HfTiGe₄ [Amm2, #38] by AM05 -> heat of formation -0.52 eV atom⁻¹
BaZnCd3 [I4mm] by PET-OMat-S (machine-learned potential) -> heat of formation -0.26 eV atom⁻¹
MgCd₃Se₃Te [P3m1, #156] by DFT (LDA) (remark: doubtful: it includes the strain energy of another functional's geometry) -> heat of formation -0.64 eV atom⁻¹
Cd₂SnO₄ [C2/m, #12] by rSCAN (remark: doubtful: it includes the strain energy of another functional's geometry) -> heat of formation -1.50 eV atom⁻¹
Zn₇S₃Te₄ [Imm2, #44] by DFT (r2SCAN) -> heat of formation -0.69 eV atom⁻¹
Sn₅GeSi₂C₂ [Cm, #8] by AM05 -> heat of formation 0.52 eV atom⁻¹
Nb2VMn3Al6 [Imm2] by hybrid DFT (HSE06) -> heat of formation 0.15 eV atom⁻¹
SrMg₃S₄ [Cmmm, #65] by PBEsol+D3 -> heat of formation -1.78 eV atom⁻¹
LaPdGaSn [R3m, #160] by PET-OMAD-S (machine-learned potential) -> heat of formation -0.82 eV atom⁻¹
Y₂Te₃ [R3̄c, #167] by DFT (PBEsol) -> heat of formation -1.37 eV atom⁻¹
ZrTiSe₅S [Pm, #6] by r²SCAN+D3(BJ) -> heat of formation -1.13 eV atom⁻¹
HfRuFe₄ [F4̄3m, #216] by AM05 (remark: doubtful: it includes the strain energy of another functional's geometry) -> heat of formation -0.11 eV atom⁻¹
Rb2KCl3 [P-3m1] by DFT (PBEsol) -> heat of formation -1.98 eV atom⁻¹
MgHgZn2S4 [P-4m2] by DFT (r2SCAN) -> heat of formation -0.95 eV atom⁻¹
Zr₃Ni [P4/mmm, #123] by DFT (r2SCAN) -> heat of formation -0.18 eV atom⁻¹
MoGeC2 [P3m1] by MS1 -> heat of formation 0.58 eV atom⁻¹
Na2SrSnBr6 [R3] by MACE-MPA-0 (machine-learned potential) -> heat of formation -1.65 eV atom⁻¹
Cd₄Bi [P3̄m1, #164] by DFT (r2SCAN) -> heat of formation 0.10 eV atom⁻¹
GeSnO₃ [R3̄c, #167] by DFT (LDA) (remark: doubtful: it includes the strain energy of another functional's geometry) -> heat of formation -1.57 eV atom⁻¹
Sr₂GeSiN₄ [I4̄, #82] by DFT (r2SCAN) -> heat of formation -1.02 eV atom⁻¹
PbZn₃Se₂Te₂ [Amm2, #38] by vdW-DF3-opt1 -> heat of formation -0.40 eV atom⁻¹
Na₂BrCl [Cmmm, #65] by hybrid DFT (HSE06) -> heat of formation -1.78 eV atom⁻¹
Cd₃Ge₃S₂Se₂Te₂ [Cm, #8] by DFT (r2SCAN) -> heat of formation -0.34 eV atom⁻¹
Ca₄Au₄As₃P [Fmm2, #42] by hybrid DFT (HSE06) -> heat of formation -0.90 eV atom⁻¹